First-principles data

Al2O3 (amorphous, 7.2 surface OH per nm²), surface Al atom (bonded to 5 O, and to O of the adsorbate; 1.9 Å below the adsorbate-free surface's top heavy atom) beside intact adsorbed tBuCOOH, coverage 0.90 per nm² by PBEsol ΔSCF on r²SCAN+rVV10 geometries (remark: one small patch, and a learned potential made the glass; the surface is metastable, as it has a lower form; its calibration, in a metal, may not carry over) → Al 2p3/2 core-electron binding energy (CEBE) from the adsorbate-free substrate's vacuum level on a scale anchored to one measured line 79.71 eV
amorphous SiO2 with 4.1 OH per nm², Al atom (bonded to 2 C and Cl, and to O of the surface) of intact adsorbed AlMe2Cl, coverage 0.69 per nm² by PBEsol ΔSCF on r²SCAN+rVV10 geometries (remark: its lab check passed, but had no case like this; one small patch, and a learned potential made the glass; the surface is metastable, as it has a lower form; its calibration, in a metal, may not carry over) → Al 2p3/2 core-electron binding energy (CEBE) from the adsorbate-free substrate's vacuum level on a scale anchored to one measured line 78.72 eV
bare NiAl(110), Al atom (bonded to C and 2 Cl, and to Ni of the surface) of intact adsorbed AlMeCl2, coverage 1.08 per nm² by r²SCAN ΔSCF on r²SCAN+rVV10 geometries (remark: its lab check passed, but had no case like this; its calibration, in a metal, may not carry over) → BE(Al 2p3/2) relative to the Fermi edge with single-line experimental calibration 73.31 eV
Al(111) (clean surface), surface Al atom (bonded to 9 Al, and to Hf of the adsorbate; 0.1 Å above the adsorbate-free surface's top heavy atom; one of 2 alike) beside intact adsorbed Hf(NMe2)4, coverage 0.91 per nm² by r²SCAN ΔSCF on r²SCAN+rVV10 geometries (remark: its lab check passed, but had no case like this) → BE(Al 2p3/2) relative to the Fermi edge with single-line experimental calibration 72.41 eV, Al 2p3/2 CLS relative to the substrate component -0.24 eV, initial-state term of ΔEB(Al 2p3/2) relative to the substrate line -0.22 eV, final-state (screening) contribution to the Al 2p3/2 binding energy shift from the substrate line -0.02 eV
bare (110) face of RuAl, surface Al atom (bonded to 6 Ru and 3 Al, and to O of the adsorbate; 0.1 Å above the adsorbate-free surface's top heavy atom) beside intact adsorbed EtCOOH, coverage 1.00 per nm² by r²SCAN ΔSCF on r²SCAN+rVV10 geometries (remark: its lab check passed, but had no case like this; its calibration, in a metal, may not carry over) → BE(Al 2p3/2) relative to the Fermi edge with single-line experimental calibration 72.29 eV
bare AlN(10-10), surface Al atom (bonded to 3 N, and to Cl of the adsorbate; 0.1 Å above the adsorbate-free surface's top heavy atom) beside the adsorbed product of the step MoO2Cl2 → MoO2Cl* + Cl*, coverage 1.08 per nm² by HSE06 ΔSCF on r²SCAN+rVV10 geometries (remark: its lab check passed, but had no case like this; its calibration, in a metal, may not carry over; the product may have lower forms) → Al 2p3/2 core-electron binding energy (CEBE) from the adsorbate-free substrate's vacuum level on a scale anchored to one measured line 78.41 eV
OH/H-terminated Si(100)-(2×1) (one of each per dimer, all OH on the same side of the dimer row), Al atom (bonded to H and 2 C, and to O of the surface) of intact adsorbed AlHMe2, coverage 0.85 per nm² by HSE06 ΔSCF on r²SCAN+rVV10 geometries (remark: its lab check passed, but had no case like this; its calibration, in a metal, may not carry over) → Al 2p3/2 core-electron binding energy (CEBE) from the adsorbate-free substrate's vacuum level on a scale anchored to one measured line 77.06 eV